Calculated properties

amorphous SiO2 with 4.1 OH per nm², tricarbonyl(2,3-dimethylbutadiene)ruthenium adsorbed on a full inhibitor layer of acetic acid (bound by AcOH + OH* → C2H3O2* + H2O; 3.4 per nm²), 1.45 nm² cell, gas at 10 Pa by transition-state theory on rev-vdW-DF2//r²SCAN+rVV10 (remark: not checked against measurements; one patch of a glass that a learned potential made; the slab has a lower form; with estimated vibrations) → log10 of the fractional coverage of physisorbed or chemisorbed intact molecules in equilibrium with the gas at 250 °C, not counting reactions -9.2